## GaBAs₂ (space group R3m, #160), +1% isotropic strain within the (101̄0) plane
CHGNet 0.3.0 (machine-learned potential) results
remark: without LO-TO splitting
ω_max(Γ): 476 cm^-1

## GePN₃ (space group Amm2, #38)
MACE-MPA-0 (machine-learned potential) results
remark: without LO-TO splitting
ω_max(Γ): 1001 cm^-1

## WLi₃Cl₆ (space group Fm3̄m, #225)
PET-MAD-S 1.6 (machine-learned potential) results
remark: without LO-TO splitting
ω_max(Γ): 359 cm^-1

## ordered Cd₀.₅Hg₀.₅Te (space group P3m1, #156)
Stillinger-Weber (force field) results
remark: without LO-TO splitting
ω_max(Γ): 198 cm^-1